{"formula": "unpassivated, adsorbate-free Si(001) surface, 2×1", "case": "reaction PH3(g) → PH2* + H* (dissociative adsorption) at facing atoms of two dimer rows (bare Si and bare Si), surface supercell of 2.36 nm²", "xc": "r²SCAN+rVV10", "remark": "a state with two lone dangling bonds may have a lower, spin-polarized form", "bond distance of the new P-Si bond in the product state [Å]": 2.27, "bond distance of the new H-Si bond in the product state [Å]": 1.49}